When Cu13Au2 [P-1] is calculated with r2SCAN+SOC, the electronic density of states near the Fermi level (within about 0.4 eV) is 0.285 states/eV per atom.
We ran r²SCAN on Sc8Te3Se [Amm2] and found that its electronic density of states near the Fermi level (within about 0.4 eV) is 0.822 states/eV per atom and its formation energy referenced to the I4/mmm phases of Sc2Te and Sc2Se is 14.51 meV/atom.
When substitutional Co on the Ni site (site 2 of 2) in Al5Ni4Ti [P4/mmm] (1 in every 16 substituted) is calculated with r2SCAN+rVV10, the electronic density of states near the Fermi level (within about 0.4 eV) is 0.509 states/eV per atom.
When substitutional Ti on the Y site in AlB2-type yttrium diboride (1 in every 8 substituted) is calculated with r2SCAN+D3(BJ)-ATM+SOC, the electronic density of states near the Fermi level (within about 0.4 eV) is 0.297 states/eV per atom.
When substitutional Al on the Zn site in antiperovskite ZnNi3C (1 in every 8 substituted) is calculated with GGA-PBEsol, the electronic density of states near the Fermi level (within about 0.4 eV) is 0.673 states/eV per atom.
When a neutral Zr vacancy defect in InAg2Zr [Fm-3m] (32-atom supercell) is calculated with r2SCAN+SOC, the electronic density of states near the Fermi level (within about 0.4 eV) is 0.335 states/eV per atom.
When neutral Fe on the Nb site in FeNb2B2 [P4/mbm] (30-atom supercell) is calculated with GGA-PBEsol, the electronic density of states near the Fermi level (within about 0.4 eV) is 0.540 states/eV per atom, the spin polarisation near the Fermi level is 17.35 %, the net magnetic moment of the simulation cell (spin only) is 12.05 Bohr magnetons and the maximum local spin moment is 2.086 Bohr magnetons.
We ran HSE on AlCo2YC [Cmcm] and found that its electronic density of states near the Fermi level (within about 0.4 eV) is 0.361 states/eV per atom.
We ran r²SCAN on a neutral Ga vacancy defect in GaPdRuHf [I-4m2] (32-atom supercell) and found that its electronic density of states near the Fermi level (within about 0.4 eV) is 0.367 states/eV per atom.
When a neutral As vacancy defect (8-fold site) in La4Ca2As3N2 [I4/mmm] (33-atom supercell) is calculated with r²SCAN, the electronic density of states near the Fermi level (within about 0.4 eV) is 0.274 states/eV per atom.
When Hf10Ge7 [P-31m] is calculated with r²SCAN, the electronic density of states near the Fermi level (within about 0.4 eV) is 0.501 states/eV per atom.
When Cd at a substitutional site in Mo (molybdenum) (1 in every 32 substituted) is calculated with N12 (remark: doubtful), the electronic density of states near the Fermi level (within about 0.4 eV) is 0.641 states/eV per atom.